DFT results

r2SCAN gives monoclinic lanthanum oxyorthosilicate an electronic permittivity of 3.63, a lowest optical vibration at Γ of 83 cm⁻¹ and a highest vibration at Γ, with the longitudinal shift of 1024 cm⁻¹.

HSE06 predicts that tin dioxide (space group P3121) has an electronic permittivity of 2.96, a lowest optical vibration at Γ of 97 cm⁻¹ and a highest vibration at Γ, with the longitudinal shift of 855 cm⁻¹. Experimentally, SnO2 (P42/mnm) has an electronic permittivity of 4.1 (approximate value).

HSE06, on the structure from r2SCAN+U predicts that Gd2O5Zr (space group C2/c) has an electronic permittivity of 4.07.

HSE06, on the structure from r2SCAN+U gives CoCrO4 (space group Cmcm) an electronic permittivity of 4.60.